1. Q³ α-cristobalite SiO2(101) surface (4.9 SiOH nm⁻²), band of the Si-O stretch of O bonded to Ru and Si (one mode per cell) at the reacting site after the step O-Ru(C5H5)(CO)2* + H2O → O-Ru(OH)(CO)2* + CpH (earlier: RuCpEt(CO)2 binds at O-H and loses Et as C2H6), simulation cell of 1.6 nm²: r2SCAN+rVV10 (remark: such values missed their lab check in r2SCAN+rVV10; the product may have lower forms) harmonic wavenumber 1014 cm-1
2. AlN, defect pair of a nitrogen self-interstitial and a boron substitutional on aluminum, charge -1, Cs symmetry, local vibrational mode: the highest of 3, shared by the defect's N and B: HSE06 at r2SCAN's lattice harmonic wavenumber 1235 cm-1
3. hydroxylated monoclinic HfO2(-111), with 2.3 terminal OH and 2.3 bridging OH per nm², band of the antisymmetric Si-Cl stretch of Cl bonded to Hf and Si (mixed with the antisymmetric Hf-O stretch of O bonded to three Hf and Si; one mode per cell) at the reacting site after the step O-H* + Si2Cl6 → O-Si(SiCl3)Cl2* + HCl (SiCl3 = trichlorosilyl), 1.3 nm² cell: rev-vdW-DF2 (remark: such values missed their lab check in r2SCAN+rVV10; the product may have lower forms) harmonic wavenumber 386 cm-1
4. monoclinic ZrO2 (P21/c), C on O's site next to Si on Zr's site, charge +3, at a 3-fold site of O, C1 symmetry, local vibrational mode: the 2nd highest of 3, mainly a stretch of O-C: HSE06 at r2SCAN's lattice (remark: its lab check passed, but had no case like this) harmonic wavenumber 1129 cm-1